Computed values

## C7H8N2O (space group C2/c)
r2SCAN+rVV10 results
formation energy from the elements: -0.18 eV/atom

## CoNi3Pd4 (space group C2/m)
DFT (r2SCAN) results
formation energy from the elements: 0.03 eV/atom

## LiFe(SO4)2 (space group P21)
r2SCAN+U results
formation energy from the elements: -1.75 eV/atom

## Fr2HgSe2 (space group Pbam)
r2SCAN+rVV10 results
formation energy from the elements: -0.99 eV/atom

## KP3O8 (space group P-3)
DFT (r2SCAN) results
formation energy from the elements: -2.25 eV/atom

## Sr6AgZn5 (space group Cmmm)
DFT (r2SCAN) results
formation energy from the elements: -0.17 eV/atom

## Tl3CrF6 (space group P21/c)
r2SCAN+U results
formation energy from the elements: -2.42 eV/atom

## La2Ni2Pt5In (space group P4/mbm)
DFT (r2SCAN) results
formation energy from the elements: -0.83 eV/atom

## copper cobalt tin selenide (space group I-42m)
DFT (r2SCAN) results
formation energy from the elements: -0.35 eV/atom

## CaZn3Si (space group Imma)
DFT (r2SCAN) results
formation energy from the elements: -0.26 eV/atom

## LaScSn (space group I4/mmm)
DFT (r2SCAN) results
formation energy from the elements: -0.78 eV/atom

## C14H9Cl2NO (space group P21)
r2SCAN+rVV10 results
formation energy from the elements: -0.09 eV/atom